Computed values

P<sub>3</sub>N<sub>5</sub> in P2<sub>1</sub>/c, monoclinic by DFT (PBEsol) => formation energy -0.4 eV atom⁻¹ [experimental value: P3N5 (phase not stated): formation enthalpy = -71.4 kcal/mol (298 K)]
La<sub>2</sub>HfO<sub>4</sub> in P3m1, trigonal by r2SCAN+rVV10 => formation energy -3.5 eV atom⁻¹
Ag3RuCl6 in P-31c by r2SCAN+rVV10 => formation energy -0.7 eV atom⁻¹
SrFe<sub>2</sub>O<sub>5</sub> in Pmc2<sub>1</sub>, orthorhombic by r2SCAN+U => formation energy -1.7 eV atom⁻¹
NiB<sub>4</sub>N<sub>4</sub> in Pmm2, orthorhombic by r2SCAN meta-GGA => formation energy -1.1 eV atom⁻¹
ZrMnSi in Pnma, orthorhombic by r2SCAN meta-GGA => formation energy -0.8 eV atom⁻¹
CaFeO<sub>2</sub> in P2<sub>1</sub>/m, monoclinic by r2SCAN+U => formation energy -2.3 eV atom⁻¹
MnInMoO<sub>4</sub> in Imma, orthorhombic by r2SCAN+U => formation energy -2.0 eV atom⁻¹
Mg<sub>4</sub>Fe<sub>9</sub>Cu<sub>2</sub>Cd<sub>3</sub>Al<sub>10</sub> in Pmmm, orthorhombic by r2SCAN+rVV10 => formation energy -0.2 eV atom⁻¹
NbCu<sub>4</sub> in I4/m, tetragonal by r2SCAN meta-GGA => formation energy 0.1 eV atom⁻¹
Na2BaMgI6 in R3 by r2SCAN meta-GGA => formation energy -1.5 eV atom⁻¹
VCo<sub>7</sub> in P-6m2, hexagonal by r2SCAN meta-GGA => formation energy 0.0 eV atom⁻¹
YNbF6 in Fm-3m by r2SCAN meta-GGA => formation energy -3.7 eV atom⁻¹
Ga<sub>2</sub>TiO<sub>4</sub>Se in Pnc2, orthorhombic by r2SCAN+U+rVV10 => formation energy -2.1 eV atom⁻¹
Ni<sub>3</sub>Pd<sub>2</sub>Cu<sub>3</sub> in R-3m, rhombohedral by r2SCAN meta-GGA => formation energy 0.0 eV atom⁻¹
CuGa<sub>2</sub>RhS<sub>5</sub> in R3m, rhombohedral by r2SCAN+rVV10 => formation energy -0.6 eV atom⁻¹